Calculated properties

According to transition-state theory on HSE06-D3(BJ)//r²SCAN+rVV10, the reaction Ru(dmpd)* + H2 → RuH(dmpd)* + H* (with that H on an atom that held the fragment) on amorphous HfO2 with 6.7 OH per nm², carrying the product of O-H* + Ru(dmpd)2 → O-Ru(dmpd)* + Hdmpd (1.19 nm² cell, gas at 10 Pa) (remark: not checked against measurements; one patch of a glass that a learned potential made; the precursor's own reaction is doubtful; the product can fall back, so it assumes a further step that takes 1 s; the product is barely a minimum) has a log10 of the net rate per site in s⁻¹, ignoring competing reactions (150 °C) of -17.1, a log10 of the net rate per site in s⁻¹, ignoring competing reactions (250 °C) of -15.9, a log10 of the net rate per site in s⁻¹, ignoring competing reactions (350 °C) of -15.1 and a log10 of the net rate per site in s⁻¹, ignoring competing reactions (450 °C) of -14.5.